Cu2Ga2Te3S(20-1) surface (space group C2, no. 5), Te termination above Ga, from the bulk band edges | r2SCAN+rVV10 | ionization energy: 4.8 eV
C18H12CuKN2O2(001) surface (space group P-1, no. 2), H (out of CH) termination above H, H (out of CH), C, C, C, C (out of CH), 2 H, C, C (out of CH) and CH, from the bulk band edges | HSE06 | ionization energy: 4.4 eV
LuCuO2 (space group P63/mmc), (10-11) surface, ending in half a plane of Lu over O, from the bulk band edges | HSE06 | ionization energy: 4.0 eV
Ga2SnO4(100) surface (space group Ama2, no. 40), O termination above Ga, from the bulk band edges | HSE06 | ionization energy: 7.0 eV
rock-salt CaTe (space group Fm-3m), (100) surface, ending in CaTe over CaTe, from the bulk band edges | HSE06 | ionization energy: 5.0 eV
CaNb2O4 (space group Pbcm), (110) surface, ending in 2 Nb over 4 O and Ca, from the bulk band edges | r²SCAN | ionization energy: 3.7 eV
CdZn4Te4Se (space group Imm2), (010) surface, ending in Te over Zn and CdSe, from the bulk band edges | r2SCAN+rVV10 | ionization energy: 5.5 eV
AgC2N3 (space group P3121), (10-10) surface, ending in N over C, half a plane of C2N2, N, Ag and N, from the bulk band edges | r2SCAN+rVV10 | ionization energy: 6.8 eV
RuAsTe (space group P21/c), (001) surface, ending in Te over As, from the bulk band edges | r²SCAN | ionization energy: 5.1 eV
SrMg5P4(0001) surface (space group P-3m1, no. 164), half a plane of Mg termination above P, from the bulk band edges | HSE06 | ionization energy: 4.2 eV
Zr3GeO8(112) surface (space group I-42m, no. 121), 2 O termination above O, from the bulk band edges | r²SCAN | ionization energy: 8.3 eV
α-dimagnesium diphosphate(010) surface, Mg termination above Mg and 2 O, from the bulk band edges | HSE06 | ionization energy: 7.6 eV
SrNb8O14 (space group Pbam), (110) surface, ending in Sr2O2 over Nb, from the bulk band edges | r²SCAN | ionization energy: 3.4 eV
La2AgF8(110) surface (space group C2/m, no. 12), F termination above LaF, from the bulk band edges | r²SCAN | ionization energy: 7.4 eV
Ag2ZnSiO4(110) surface (space group I-4, no. 82), half a plane of AgZn termination above O, from the bulk band edges | r²SCAN | ionization energy: 5.8 eV
chalcopyrite silver aluminum diselenide(110) surface, Se termination above AgAl, from the bulk band edges | r²SCAN | ionization energy: 6.0 eV